trigonal Ba3P2O2Se6 in P-3m1, trigonal, (0001) biaxial strain, ε = -0.75% by DFT (PBEsol) -> energy relative to the unstrained cell 0.514 meV/atom, mean in-plane stress, positive in tension -0.420 GPa
tetragonal AgNaBeSiSe4 in I-4, tetragonal, -0.8% [110] uniaxial strain by RS-DDH -> calculated band gap 2.79 eV
trigonal NbHfScO6 in P-31c, trigonal by DD-RSH-CAM -> calculated smallest direct gap 6.082 eV
orthorhombic W3HfB4 in Pmm2, orthorhombic by PET-OMAD-S (machine-learned potential) -> volume 10.8 Å³ per atom
NaZr2BiTe2 in R-3m, at 4.5 GPa by HSE06 hybrid DFT -> volume 25.7 Å³ per atom
ScInAlN3 in P3m1, -1.5% uniaxial strain along [1-100] by HSE12 -> calculated smallest direct gap 3.816 eV
monoclinic ordered ZnGa0.5Al0.5 in C2/m, monoclinic, 4 GPa by MACE-MPA-0 (machine-learned potential) (remark: without LO-TO splitting) -> top optical phonon 254 cm⁻¹
monoclinic GaBrI2 in Cm, monoclinic by PET-OMAD-S+D3(BJ) (machine-learned potential) (remark: without LO-TO splitting) -> top optical phonon 290 cm⁻¹
In3Al2As4Sb in R3m by PET-OMat-S (machine-learned potential) -> bulk modulus 50 GPa
monoclinic Ti2Ge2O7 in C2/m, monoclinic, fixed Ti2Si2O7 cell by DFT (PBEsol) -> net moment 0.18 μB per atom
K2ThSnS4 in P2/m by MGGAC -> hole mass (harmonic mean over directions) 0.627 m_e
hexagonal GaIr in P6_3/mmc, hexagonal by DFT (PBEsol) -> lowest optical phonon at the zone centre (negative if imaginary) 112.8 cm⁻¹